DFT results

ordered SbNTe₀.₅Se₀.₅ (space group P1̄) / rVV10 (remark: doubtful: the cell and its end members may not have kept one structure) / energy of mixing from SbNTe and SbNSe in the P21/c structure 1.625 meV/atom